Task: estimate the r2SCAN+rVV10 result for Li2SnF6 in P-31m.
Answer: maximum eigenvalue of the hole effective-mass tensor 16.98 m_e, splitting between the top two valence bands at the VBM 0.20 eV, minimum interband spacing to the next-higher band over near-edge electron states 5.00 eV and closest approach in energy of the top valence band to the next lower band around the VBM 0.00 eV